crystal; theory; remark; result
surface reaction CH3C(O)NC(ads) + O(ads) → CH2C(O)NC(ads) + OH(ads) on Ru(10-15); harmonic transition-state theory on rev-vdW-DF2; "this method missed its lab check on barriers; the barrier may be too low, as DFT didn't follow the whole path"; "log10 of the site-normalized forward rate constant in s⁻¹ at unit coverages, 200 °C -1.8; log10 of the site-normalized forward rate constant in s⁻¹ at unit coverages, 300 °C 0.6; log10 of the site-normalized forward rate constant in s⁻¹ at unit coverages, 400 °C 2.3; log10 of the reverse rate constant in s⁻¹ at 300 °C, per site at unit coverages 2.2"
surface reaction MoO2Br2(ads) + Si(ads) → MoO2Br(ads) + SiBr(ads) on Mo(111); harmonic transition-state theory on RPBE//rev-vdW-DF2; a reactant or product has no intact minimum; "log10 of the site-normalized forward rate constant in s⁻¹ at unit coverages, 200 °C 3.6; log10 of the site-normalized forward rate constant in s⁻¹ at unit coverages, 300 °C 5.1; log10 of the site-normalized forward rate constant in s⁻¹ at unit coverages, 400 °C 6.2"